Simulation summary

SbO(AsO4) in P212121 was studied in r²SCAN, where its shear modulus G equals 46 GPa and its Young's modulus E equals 112 GPa. AgBaCuSe4Si in I-4, no. 82 was studied in r2SCAN+rVV10, where its shear modulus G equals 17 GPa and its Young's modulus E equals 45 GPa. A (001)-oriented surface of Cr5La5O14 in C2/c, no. 15 was studied in r2SCAN+U, where its surface energy per unit area equals 1.4 J/m^2. Within r²SCAN, In4N5Sc in Cmc2_1, no. 36 is found to have a ρ_calc of 6.22 g/cm^3, a ΔE vs. competing phases of 60 meV/atom and a cohesive energy E_c of 4.21 eV per atom. Within r²SCAN, CaF2OPt in Pmm2, no. 25 is found to have a ρ_calc of 7.19 g/cm^3, a ΔE vs. competing phases of 90 meV/atom, a cohesive energy E_c of 5.13 eV per atom and a DOS(E_F) of 0.09 per eV per atom. CoPdS2 in C2, no. 5 was studied in r²SCAN, where its bulk elastic modulus equals 81 GPa. Within r2SCAN+rVV10, LaNbS6Sc2 in P2_1/c, no. 14 is found to have an average volume per atom of 21 A^3/atom. Within r2SCAN+U, La2O7W2 in I4_1/a, no. 88 is found to have an enthalpy of formation of -2.9 eV per atom. Within r2SCAN+DMFT at 600 K with a fixed double counting, Li4ZnTi8V4N17 in I4/m (double counting: fixed, bands: r2scan, kelvin: 600) is found to have a share of the density of states projected onto magnetic ions at the poorer gap edge in dynamical mean-field theory (0 if there is no gap or a wide band sets it) of 0.00 %. Ni2CoS6 in Pbca was studied in r²SCAN, where its magnetic moment per atom equals 0.0 μB/atom. Te5Ti4 in C2/c, no. 15 was studied in r2SCAN+rVV10, where its enthalpy of formation equals -0.8 eV per atom. Within r2SCAN+rVV10, AuNiTe in Cm, no. 8 is found to have an enthalpy of formation of -0.1 eV per atom.